DFT results

Within MACE-MPA-0 (machine-learned potential), Cd3Zn3S5Se (P3m1) is found to have a frequency of the lowest Γ-point optical mode (negative values denote imaginary frequencies) of 26.24 cm^-1.

orthorhombic ordered Sn<sub>0.2</sub>Si<sub>0.3</sub>Ge<sub>0.5</sub> (Imm2) (+3% uniaxial strain along [010]) was studied in r2SCAN, where its calculated minimum direct energy gap equals 0.427 eV.